MgB2O4 (Pbcn, #60)
functional: HSE06, on the structure from r²SCAN+rVV10
high-frequency dielectric constant (HSE06): 2.62

Sc2TeO6 (P321, #150)
functional: HSE06, on the structure from r²SCANh
high-frequency dielectric constant (HSE06): 3.77

CdAlSbS (R3m, #160)
functional: HSE06, on the structure from r²SCAN+rVV10
high-frequency dielectric constant (HSE06): 7.31

LiNbO3-type ZnSnO3
functional: HSE06, on the structure from r²SCANh
high-frequency dielectric constant (HSE06): 4.03

ZnWN2 (P6_3mc, #186)
functional: HSE06, on the structure from r²SCANh
high-frequency dielectric constant (HSE06): 10.91

orthorhombic Cu3AsS4
functional: HSE06, on the structure from r²SCAN
high-frequency dielectric constant (HSE06): 8.80

Ba2AgScO4 (P4/mmm, #123)
functional: HSE06, on the structure from r²SCAN
high-frequency dielectric constant (HSE06): 4.12

SrCa(O2)2 (P4/mmm, #123)
functional: HSE06, on the structure from r²SCAN
high-frequency dielectric constant (HSE06): 3.01

orthorhombic Ba2SiO4 (Pnma)
functional: HSE06, on the structure from r²SCAN0
high-frequency dielectric constant (HSE06): 3.24

ScGa3N4 (Cm, #8)
functional: HSE06, on the structure from r²SCAN
high-frequency dielectric constant (HSE06): 5.41

Sr2V3O9 (Cc, #9)
functional: HSE06, on the structure from r²SCAN+U
high-frequency dielectric constant (HSE06): 3.86

La3InO6 (Cmc21)
functional: HSE06, on the structure from r²SCAN
high-frequency dielectric constant (HSE06): 3.93

BiMg2FeO6 (R3, #146)
functional: HSE06, on the structure from r²SCAN+U
high-frequency dielectric constant (HSE06): 4.77

MgSn2O5 (Cmcm)
functional: HSE06, on the structure from r²SCAN+rVV10
high-frequency dielectric constant (HSE06): 3.36

CoPO4 (Cc, #9)
functional: HSE06, on the structure from r²SCAN+U
high-frequency dielectric constant (HSE06): 3.14

Sn2TeS (P21/m)
functional: HSE06, on the structure from r²SCAN+rVV10
high-frequency dielectric constant (HSE06): 16.25